Calculated properties

crystal	symmetry	system	theory	bulk modulus B0 [GPa]	experiment
Cu₂SiSe₃	No. 9	-	PBEsol	75	-
AlRhMg₂	No. 194	-	HISS	90	-
Ag₂Ca₂STeF₂	No. 99	-	rev-vdW-DF2	64	-
C5H9I4Hg2NO2	P1	-	rVV10	12	-
MnFe2Pb3	Cmmm	-	PBEsol	81	-
BaSr₄S₅	No. 139	-	PBEsol	51	-
BaRhAsO6	P-31c	-	MACE-MPA-0 (machine-learned potential)	100	-
AlCd₂AgTe₄	No. 121	-	PET-MAD-S 1.6+D3(BJ) (machine-learned potential)	44	-
SnSi₇	No. 115	-	PBEsol	84	-
TlLiKSb	No. 160	-	PET-OMAD-S (machine-learned potential)	19	-
NO₂	No. 2	at 4.5 GPa	r2SCAN+D3(BJ)	39	NO2 (ionic nitrosonium nitrate, orthorhombic, Pna21): bulk modulus 45.2 GPa (298 K, Birch-Murnaghan fit, extrapolated to zero pressure, X-ray diffraction compression)
CBrN	R3m	on the lattice of CIN	rVV10	4	-